Computed values

Formula  Symmetry  Case  Method  Remark  Result
HfZr3NbN5  I4mm  neutral Nb-on-Hf antisite, 50-atom cell  vdW-DF2  doubtful: the cells may differ in a second way, such as a distortion that only some of them made, so their differences needn't come from the stated change  density of states within about 0.4 eV of the Fermi level 0.342 states/eV per atom
NaSO$_{2}$Br  P2$_{1}$/m  -  r2SCAN  doubtful: it relaxed to a cell whose proportions differ from the given one's by over 8%  transverse speed of sound in a polycrystal 1.225 km/s; elastic Debye temperature 148.5 K
wurtzite-stannite MgCu$_{2}$SiS$_{4}$  -  Cr-for-Cu substitution, 1 in every 8 substituted  PBEsol  -  substitution energy 1.18 eV
YCoSb$_{2}$  P4/nmm  (101) facet, slab thickness = 7.8 Å  optB88-vdW  -  density of states within about 0.2 eV of the Fermi level 0.673 states/eV per atom; spin polarisation near the Fermi level -2.45 %; largest spin moment on one atom 0.680 μB
AgAl$_{5}$  P3m1  In-for-Al substitution (site 6 of 10), 1 in every 40 substituted  r2SCAN  doubtful: the cell, or its vacuum, may be too small for this result  mean distance from the doped site to its 12 nearest neighbours 2.902 Å
Nb$_{3}$SiN  Cmcm  -  HSE06  doubtful: it includes the strain energy of another functional's geometry  formation energy -0.96 eV per atom
ZrTi$_{2}$Mo  P4/mmm  W-for-Ti substitution, 1 in every 16 substituted  PBEsol  -  density of states within about 0.4 eV of the Fermi level 1.373 states/eV per atom
V$_{2}$W$_{2}$CN$_{3}$  Fmm2  P-for-N substitution (next to 4 V and 2 W), 1 in every 9 substituted  r2SCAN  -  substitution energy 2.46 eV